First-principles data

amorphous Al$_2$O$_3$ on an amorphous InGaZnO$_4$ substrate, O atom (bonded to 1 Ga at 1.83 Å, 1 Zn at 2.04 Å and 1 In at 2.09 Å; 4.9 Å into the amorphous InGaZnO4 from the interface) in a stack by HSE06 hybrid DFT (remark: one small model of the interface) → intrinsic-atomic-orbital (IAO) charge of O (ground state) -0.96 e
HfO$_2$/SiO$_2$/Si(110), O atom (bonded to 2 Si at 1.61 to 1.67 Å with an angle of 139°; 3.3 Å from the defect's centre; 0.7 Å into the amorphous SiO2 from the Si/SiO2 interface at the channel's upper face) at a Si dangling bond (backed by three Si, a centre of the Pb family) (charge 0; spin moment 1 μB; 0.8 Å into the Si from the Si/SiO2 interface at the channel's upper face) in a stack by HSE06 hybrid DFT (remark: one small model of the interface) → intrinsic-atomic-orbital (IAO) charge of O (ground state) -0.89 e
SiO$_2$ on (1$\bar{1}$00) 4H-SiC, O atom (bonded to 2 Si at 1.63 to 1.65 Å with an angle of 124°; 0.3 Å into the amorphous SiO2 from the interface) in a stack by HSE06 hybrid DFT (remark: one small model of the interface) → intrinsic-atomic-orbital (IAO) charge of O (ground state) -0.88 e
amorphous InGaZnO$_4$ capped with amorphous SiO$_2$ (model no. 2), O atom (bonded to 1 Zn at 1.86 Å and 2 Ga at 1.87 to 1.89 Å; 1.8 Å into the amorphous InGaZnO4 from the interface) in a stack by HSE06 hybrid DFT (remark: one small model of the interface) → intrinsic-atomic-orbital (IAO) charge of O (ground state) -0.95 e
Al$_2$O$_3$/SiO$_2$/Si(001), O atom (bonded to 3 Al at 1.76 to 1.98 Å; 4.8 Å into the amorphous Al2O3 from the SiO2/Al2O3 interface nearest the channel's lower face) in a stack by HSE06 hybrid DFT (remark: one small model of the interface) → intrinsic-atomic-orbital (IAO) charge of O (ground state) -0.88 e
amorphous SiO$_2$ capped with amorphous HfO$_2$ (model no. 2), O atom (bonded to 2 Si at 1.59 to 1.65 Å with an angle of 161°; 0.8 Å into the amorphous SiO2 from the interface) in a stack by HSE06 hybrid DFT (remark: one small model of the interface) → intrinsic-atomic-orbital (IAO) charge of O (ground state) -0.92 e
Al2O3 on Al0.25Ga0.75N(0001), O atom (bonded to 3 Al at 1.78 to 1.93 Å; 3.0 Å from the defect's centre; 5.3 Å into the amorphous Al2O3 from the interface at the Ga face (0001) of Al0.25Ga0.75N) at an O vacancy (charge +1; spin moment 1 μB; 4.8 Å into the amorphous Al2O3 from the interface at the Ga face (0001) of Al0.25Ga0.75N) in a stack by HSE06 hybrid DFT (remark: one small model of the interface; the glass has partly ordered; atoms move off their sites) → intrinsic-atomic-orbital (IAO) charge of O (ground state) -0.87 e
HfO$_2$/SiO$_2$ on (001) Si$_{0.75}$Ge$_{0.25}$ coherently strained to silicon, O atom (bonded to 2 Si at 1.64 to 1.65 Å with an angle of 167°; 2.5 Å into the amorphous SiO2 from the Si0.75Ge0.25/SiO2 interface at the channel's lower face) in a stack by HSE06 hybrid DFT (remark: one small model of the interface; the alloy is an ordered stand-in) → intrinsic-atomic-orbital (IAO) charge of O (ground state) -0.91 e
amorphous Al$_2$O$_3$ on an amorphous SiO$_2$ substrate, O atom (bonded to 3 Al at 1.79 to 1.84 Å; 2.5 Å from the defect's centre; 5.2 Å into the amorphous Al2O3 from the interface) at an O vacancy (charge -2; 4.4 Å into the amorphous Al2O3 from the interface) in a stack by HSE06 hybrid DFT (remark: one small model of the interface; includes a wider rearrangement of the stack) → intrinsic-atomic-orbital (IAO) charge of O (ground state) -0.89 e
HfO$_2$/GaAs(110), O atom (bonded to 1 Ga at 1.82 Å and 1 Hf at 1.89 Å with an angle of 149°; at the interface) in a stack by HSE06 hybrid DFT (remark: one small model of the interface) → intrinsic-atomic-orbital (IAO) charge of O (ground state) -0.74 e
SiO2 on Ge(001), O atom (bonded to 2 Ge at 1.76 Å with an angle of 137°; 0.4 Å into the Ge from the interface) in a stack by HSE06 hybrid DFT (remark: one small model of the interface) → intrinsic-atomic-orbital (IAO) charge of O (ground state) -0.81 e
amorphous HfO2 on amorphous InGaZn4O7, O atom (bonded to 3 Hf at 2.08 to 2.10 Å; 5.4 Å into the amorphous HfO2 from the interface) in a stack by HSE06 hybrid DFT (remark: one small model of the interface) → intrinsic-atomic-orbital (IAO) charge of O (ground state) -0.78 e
amorphous HfO2 on amorphous InGa3Zn2O8, O atom (bonded to 1 H at 0.97 Å, 1 Ga at 1.84 Å and 1 In at 2.19 Å; bonded to the added H; 2.3 Å into the amorphous InGa3Zn2O8 from the interface) at C on O's site with added H (charge +4; spin moment 1 μB; 1.0 Å into the amorphous InGa3Zn2O8 from the interface) in a stack by HSE06 hybrid DFT (remark: one small model of the interface; includes a wider rearrangement of the stack; atoms move off their sites; a lower structure may be missing) → intrinsic-atomic-orbital (IAO) charge of O (ground state) -0.73 e
a-Al$_2$O$_3$/SnO(001), O atom (bonded to 3 Al at 1.79 to 1.99 Å; 1.6 Å into the amorphous Al2O3 from the interface) in a stack by HSE06 on HSE06+D3(BJ) geometries (remark: one small model of the interface) → intrinsic-atomic-orbital (IAO) charge of O (ground state) -0.91 e
a-HfO$_2$/1L-WS$_2$ heterostructure, O atom (bonded to 2 Hf at 1.94 to 1.99 Å with an angle of 110°; 0.0 Å from the defect's centre; 1.2 Å into the amorphous HfO2 from the interface) at an O dangling bond (backed by two Hf) (charge -1; 1.2 Å into the amorphous HfO2 from the interface) in a stack by HSE06 on HSE06+D3(BJ) geometries (remark: one small model of the interface) → intrinsic-atomic-orbital (IAO) charge of O (ground state) -0.76 e
amorphous Hf$_{0.5}$Zr$_{0.5}$O$_2$ on an amorphous SiO$_2$ substrate, O atom (bonded to 2 Hf at 2.05 Å and 1 Zr at 2.15 Å; 1.4 Å into the amorphous Hf0.5Zr0.5O2 from the interface) in a stack by HSE06 hybrid DFT (remark: one small model of the interface) → intrinsic-atomic-orbital (IAO) charge of O (ground state) -0.78 e
SiO$_2$ on (001) silicon, O atom (bonded to 2 Si at 1.62 Å with an angle of 132°; 3.8 Å from the defect's centre; 3.0 Å into the amorphous SiO2 from the interface) at a Si dangling bond (backed by three Si, a model of the Pb1 centre) with added Cl (charge 0; at the interface) in a stack by HSE06 hybrid DFT (remark: one small model of the interface) → intrinsic-atomic-orbital (IAO) charge of O (ground state) -0.93 e
amorphous SiO2 on monolayer MoS2, O atom (bonded to 2 Si at 1.62 to 1.63 Å with an angle of 132°; 7.5 Å into the amorphous SiO2 from the interface) in a stack by HSE06 on HSE06+D3(BJ) geometries (remark: one small model of the interface) → intrinsic-atomic-orbital (IAO) charge of O (ground state) -0.93 e
a-HfO$_2$/1L-WSe$_2$ heterostructure, O atom (bonded to 3 Hf at 2.08 to 2.13 Å; 1.5 Å into the amorphous HfO2 from the interface) in a stack by HSE06 on HSE06+D3(BJ) geometries (remark: one small model of the interface) → intrinsic-atomic-orbital (IAO) charge of O (ground state) -0.78 e
Al$_2$O$_3$/GaN(0001), O atom (bonded to 3 Al at 1.77 to 1.91 Å; 2.4 Å from the defect's centre; 2.8 Å into the amorphous Al2O3 from the interface at the Ga face (0001) of GaN) at an O vacancy (charge 0; 0.8 Å into the amorphous Al2O3 from the interface at the Ga face (0001) of GaN) in a stack by HSE06 hybrid DFT (remark: one small model of the interface; the glass has partly ordered) → intrinsic-atomic-orbital (IAO) charge of O (ground state) -0.90 e
amorphous Al$_2$O$_3$ on an amorphous InGaZn$_4$O$_7$ substrate, O atom (bonded to 1 Sn at 1.97 Å, 1 In at 2.15 Å and 2 Zn at 2.15 to 2.25 Å; bonded to the added Sn; 3.6 Å into the amorphous InGaZn4O7 from the interface) at Sn on Zn's site with added H (charge +3; 3.3 Å into the amorphous InGaZn4O7 from the interface) in a stack by HSE06 hybrid DFT (remark: one small model of the interface) → intrinsic-atomic-orbital (IAO) charge of O (ground state) -1.03 e
HfO$_2$ on InAs(001) with In termination, O atom (bonded to 3 Hf at 2.00 to 2.11 Å; 1.7 Å into the amorphous HfO2 from the interface) in a stack by HSE06 hybrid DFT (remark: one small model of the interface) → intrinsic-atomic-orbital (IAO) charge of O (ground state) -0.73 e
amorphous ZrO$_2$ on an amorphous Al$_2$O$_3$ substrate, O atom (bonded to 2 Al at 1.82 to 1.84 Å and 1 Zr at 2.12 Å; 0.6 Å into the amorphous ZrO2 from the interface) in a stack by HSE06 hybrid DFT (remark: one small model of the interface) → intrinsic-atomic-orbital (IAO) charge of O (ground state) -0.87 e
Hf$_{0.5}$Zr$_{0.5}$O$_2$/SiO$_2$/Si(001), O atom (bonded to 2 Si at 1.59 to 1.67 Å with an angle of 139°; 3.5 Å from the defect's centre; 0.8 Å into the amorphous SiO2 from the Si/SiO2 interface at the channel's lower face) at a Si dangling bond (backed by three Si) (charge -1; 0.4 Å into the Si from the Si/SiO2 interface at the channel's lower face) in a stack by HSE06 hybrid DFT (remark: one small model of the interface) → intrinsic-atomic-orbital (IAO) charge of O (ground state) -0.91 e